Computed values

At the r²SCAN+rVV10 with HSE06 band edges level, Gd on In's site in In3AlAs4 (P-43m) (an ordered alloy, in the growth that favours it most, with chemical potentials relative to the elements of -2.92 eV for Gd and 0 eV for In) (remark: the guest's 4f shell is frozen; not checked against measurements) shows a ΔEf(q = 0) with the Fermi energy at the VBM of 1.83 eV and an E_form (EF at midgap) of 1.83 eV.
According to PBEsol, the Au solute atom at the (111) surface of copper (Cu) (No. 225) (Au adatom bound to the {100}-microfaceted (A) step of unreconstructed (557), terrace width 12.4 Å, Au spacing 7.6 Å along the step) has a Δz above the unrelaxed step-edge atoms of 0.00 angstrom, a lateral offset from the unrelaxed step edge toward the lower terrace of 2.15 angstrom and a nearest Au–Cu separation of 2.54 angstrom.
At the rev-vdW-DF2 with spin-orbit coupling level, a bilayer of GaSe-type GaInS2 (S-In-Ga-S from the bottom) on GaSe in AbbA CbbC stacking (sites lettered from the bottom, anions in capitals, strained to a common lattice) (remark: not checked against measurements) shows a highest valence-band energy minus the top-side vacuum energy, at 0.18 of the way from the Γ point to the K point of -5.618 eV, a proportion of the valence-band-edge state localised in layer 1 from the bottom of 79 %, a proportion of the valence-band-edge state localised in layer 2 from the bottom of 21 %, a Γ-point CB edge position vs. top vacuum level of -4.605 eV, a layer-resolved CBM weight (layer 1, numbered bottom to top) of 13 % and a layer-resolved CBM weight (layer 2, numbered bottom to top) of 87 %.
According to PBEsol on r²SCAN+rVV10 geometries, a Pca2_1 Hf₀.₅Zr₀.₅O₂ (101) slab in vacuum (8 cation layers) (polarization along the c axis, alternating Hf/Zr layers, coverage of 3 NH₃ per 37 Å² on each surface) (remark: not checked against measurements) has a parent bulk phase energy with the monoclinic (P21/c) bulk set to zero of 55.2 meV per cation.
According to HSE06//r²SCAN+rVV10, the removal of one surface atom as H2O(g) on initially clean Cu₂O(111) with 2.4 adsorbed HBr molecules per nm² (1.24 nm² supercell) (remark: not checked against measurements; a rebuilt layer, which a real surface needn't reach; an upper bound) has a ΔE_removal at the most favorable site found, with any ligands drawn from the surface of 1.07 eV.
According to transition-state theory with Eckart tunneling on r²SCAN-D4//ωB97X-D3(BJ), the gas-phase oxidative addition of GeH₄ to RhCl(CO)₂ to form RhH(GeH₃)Cl(CO)₂ (remark: the same calculation in ωB97M-V missed its lab check on rates; in ωB97M-V at 300 °C it's limited by collisions, so only an upper bound; overstated, as the saddle lies below the reactants; may be far slower at low pressure) has a log10(k∞/cm³ molecule⁻¹ s⁻¹) at 100 °C of -9.5, a log10(k∞/cm³ molecule⁻¹ s⁻¹) at 200 °C of -9.5, a log10(k∞/cm³ molecule⁻¹ s⁻¹) at 300 °C of -9.4 and a log10(k∞/cm³ molecule⁻¹ s⁻¹) at 400 °C of -9.4.
According to DD-RSH-CAM, a Gd_Zn center in zinc-blende ZnS (No. 216) (remark: this method missed its lab check) has a highest stable defect charge state of 1 e.
According to rev-vdW-DF2, the band of the skeletal bend at CH bonded to two C and Co (mixed with the antisymmetric Co-C stretch of CH bonded to two C and Co; the lower in wavenumber of 2 such; 2 modes per cell) at the reacting site after the step CoCp(CO)2 → Co(C5H5)(CO)* + CO* on pristine Ir(111) (1.0 nm² surface cell) (remark: not checked against measurements; the product may have lower forms) has an IR intensity per cell with the field normal to the surface of 1.8 km/mol.
According to RPBE on r²SCAN+rVV10 geometries, one Hf atom on a free-standing 1H-MoTe₂ sheet with an O impurity on one Te site of the upper surface (remark: the same calculation in r2SCAN+rVV10 missed its lab check; the atom pulls one of the sheet's from its place) has an adsorption energy at the most stable site, relative to the isolated atom (positive = bound) of 4.97 eV and a relative energy of the deepest site (zero: adatom on pristine sheet) of -3.68 eV.
At the r²SCAN+rVV10 level, the ligand transfer O* + NbCl5 → O-NbCl4* + Cl*, which hands Cl to a top Ga atom (originally bonded to 3 O) on pristine β-Ga₂O₃(010) (1.37 nm² supercell) (remark: not checked against measurements; includes a rearrangement of the surface; the surface is metastable, as it has a lower form) shows a reaction energy relative to the separated reactants of -4.48 eV.
At the PBEsol ΔSCF on HSE06 geometries level, a Ga atom (bonded to 3 O at 1.78 to 1.89 Å and 1 N at 1.96 Å; bonded to the added N; 4.2 Å into the amorphous InGaZnO4 from the interface) at an O vacancy with added N (charge +4; spin moment 1 μB; 3.4 Å into the amorphous InGaZnO4 from the interface) in a stack of all-amorphous Al₂O₃-on-InGaZnO₄ stack (remark: atoms' shifts narrowly missed their lab check; one small model of the interface; the mean of any spin-split line; includes a wider rearrangement of the stack; an unsure alignment; atoms move off their sites; the defect has rebonded away from its first site) shows a Ga 2p binding energy shift with respect to the same atom without the defect of 0.55 eV.
At the HSE06 level, H interstitial in amorphous In-Ge-O (In:Ge = 5:1) (remark: a learned potential made the glass; not checked against measurements; the RPA puts such levels lower in energy) shows a standard deviation among samples of the +1/-1 charge-state transition level, taking the energetically most favourable site for each charge and only hydridic H at charge -1 of 0.16 eV.
According to PBEsol ΔSCF on r²SCAN+rVV10 geometries, an N atom (in C6H16N2Zr; bonded to 2 C and Zr; one of 2 alike) of the adsorbed product of the step O-H* + O-Zr(NEtMe)3* → (O)2Zr(NEtMe)2* + HNEtMe (earlier: Zr(NEtMe)4 binds at O-H and loses NEtMe as HNEtMe) on amorphous InGaZnO4 with 6.9 OH per nm² (coverage 0.86 per nm²) (remark: not checked against measurements; one small patch, and a learned potential made the glass; the surface is metastable, as it has a lower form; the product may have lower forms) has a N 1s binding energy shift relative to N bonded to 2 C and Zr in gas-phase TEMAZ of -0.51 eV.
According to PBEsol, Nb randomly substituted for Al in copper dialuminide (CuAl₂) (No. 140) (defect-to-lattice-site ratio 2.9:100, corresponding to 4% of the aluminum positions) (remark: many defects may have changed form on relaxing) has a Fermi-level DOS per atom of 0.34 states/(eV atom).
At the r²SCAN level, an O atom (neighbours Ga at 1.82 Å (which has 4 O), Zn at 1.93 Å (4 O), Zn at 1.97 Å (3 O); 3.02 Å from the defect) at interstitial H (charge -1; as H on metal; nearest metals Zn at 1.6 Å, Zn at 1.8 Å, Ga at 2.8 Å, Zn at 2.9 Å and Zn at 2.9 Å) in amorphous Ga-Zn oxide (Ga:Zn = 1:1) (remark: not checked against measurements; a learned potential made the glass; usually not the lowest form at this charge; without the cell's charged background, about 0.2 eV higher per unit of positive charge; with the core hole its sign may differ) shows an initial-state O 1s core-level shift (CLS) from the mean O binding energy in the defect-free film of -0.51 eV and an initial-state O 1s core-level binding energy shift relative to the same atom in the defect-free structure of -0.97 eV.
At the PBE0-D3(BJ)/SMD//B3LYP-D4 level, the aqueous reaction in which H₂O₂ combined with NH₃ oxidizes the silicon–silicon bond of SiH(OH)₂-SiH₃ (a molecular model of silicon) (3 extra explicit H2O, preassociated etchant at 1 mol/L, multistep oxidation) (remark: this method missed its lab check; the change with temperature is unreliable) shows a log₁₀(k_TST/s⁻¹) per bond (80 °C, [preassociated etchant] = 1 M) of 5.0.